DFT results

DFT (r2SCAN) run on H_i in a-In-W-O (In:W = 14:1) (remark: a learned potential made the glass; not checked against measurements; the RPA puts such levels lower in energy; single trapped electrons weren't searched, and may be lower in hybrids; some of its traps are shallow in r2SCAN, and may ionise in a larger cell) finished: standard deviation over samples of the +1/-1 transition level, between each charge's most stable site = 0.16 eV